Calculated properties

Formula	Space group	Functional	States at the Fermi level [per eV per atom]
Sc2Mg2AuHgZn2	P-4m2, no. 115	r2SCAN	0.29
La5Mg4Cu	P4/mmm, no. 123	r2SCAN	0.92
Mg4RhPt3	I4/mmm	r2SCAN	0.18
In15GaBi4	P4/mmm, no. 123	r2SCAN+rVV10	0.45
VCo	Pm-3m, no. 221	r2SCAN	0.42
La3Ni2Cu2Si4	Immm, no. 71	r2SCAN	0.67
Ba5AuBi2O	P4/mmm	r2SCAN+rVV10	0.31
La5ZnSi3	P-62m	r2SCAN	0.71
HfTi4Mn	C2/m, no. 12	r2SCAN	0.71
Y2PtAuIn4	Amm2	r2SCAN	0.25
Zr2Te3	P2_1/m, no. 11	r2SCAN+rVV10	0.21
Zr3Cu2Al7	R-3m, no. 166	r2SCAN	0.31